DFT results

Ge5Si3 (P3m1) was studied in MACE-MPA-0 (machine-learned potential), where its ΔEf equals 0.01 eV/atom.
Within DFT-PBEsol, Al10Co3PtRh (Pm) is found to have a ΔEf of -0.51 eV/atom.
Within RPBE, Ir2FeMoB2 (Pmn2_1) (remark: doubtful: it includes the strain energy of another functional's geometry) is found to have a ΔEf of -0.19 eV/atom.
CoAuSn8 (C222) was studied in DFT-PBEsol, where its ΔEf equals -0.13 eV/atom.
Within DFT-PBEsol, Pd4GeSn (P-6m2) is found to have a ΔEf of -0.47 eV/atom.
Within PBE+D3(BJ), TaWSe3Te (P3m1) is found to have a ΔEf of -0.52 eV/atom.
MnCuCs4F8 (I4/mcm) was studied in PBE+U, where its ΔEf equals -2.76 eV/atom.
Within PET-OMAD-S (machine-learned potential), AlB7N8 (P-6m2) (remark: doubtful: it includes the strain energy of another functional's geometry) is found to have a ΔEf of -0.91 eV/atom.